Simulation summary

Task: estimate the ωB97X-D3(BJ) result for the transition state of the gas-phase reaction Ru(C2H5)Cp(CO)2 + Si(OH)3(Si(OH)3) → Ru(Si(OH)3)(C2H5)(CO)2 + Si(OH)3(cyclo[CHCHCHCHCH]) (singlet path, step 2 of 2; second reactant: a molecular model of an oxygen vacancy, which is an Si-Si bond; surface modeled: silica).
Answer: r(Ru–C) of the scissile bond 2.24 Å, Mayer bond order (MBO) of the Ru–C bond cleaved during the reaction 1.05, scissile Si–Si bond distance 3.28 Å, Mayer bond order of the silicon–silicon bond that breaks during the reaction 0.05, ruthenium–silicon distance for the bond that the reaction forms 2.40 Å and Ru-Si Mayer bond order (bond formed by the reaction) 0.84

Q: What does ωB97X-D3(BJ) give for the product complex of the gas-phase protolysis Ru(C2H5)Cp(CO)2 + HBr → Ru(C2H5)Br(CO)2 + CpH (in the singlet electronic state)?
A: The r(Ru–C) of the scissile bond is 2.33 Å, the Mayer bond order (MBO) of the Ru–C bond cleaved during the reaction is 0.87, the r(H–Br) of the scissile bond is 5.17 Å, the Mayer bond order (MBO) of the H–Br bond cleaved during the reaction is 0.00, the ruthenium–bromine distance for the bond that the reaction forms is 2.53 Å and the Ru-Br Mayer bond order (bond formed by the reaction) is 0.81.